Calculated properties

compound  system  functional  remark  lower limit of log10 of the uptake rate on Ru(0001) over that on HfO2 (150 °C)  lower limit of log10 of the uptake rate on Ru(0001) over that on HfO2 (250 °C)  upper limit of log10 of the uptake rate on Ru(0001) over that on HfO2 (150 °C)  upper limit of log10 of the uptake rate on Ru(0001) over that on HfO2 (250 °C)
clean Ru(0001) surface versus an a-HfO2 surface with 6.7 OH groups per nm²  initial uptake of tricarbonyl(trimethylenemethane)ruthenium after the inhibitor (dimethylamino)trimethylsilane (100 Pa; a full layer wherever it stays), gas-phase precursor at a pressure of 10 Pa  transition-state theory on optB88-vdW//r2SCAN+rVV10 (no better than guessing on published processes)  r2SCAN+rVV10 missed its lab check on sticking probabilities; first steps on ideal surfaces, not a film's selectivity; one patch of a glass that a learned potential made; the limits are for a further step that takes 1 s or no time; this approach missed its lab check on selectivity; uptake on HfO2 is rough; uptake on Ru(0001) is rough  7.9  6.4  9.6  10.2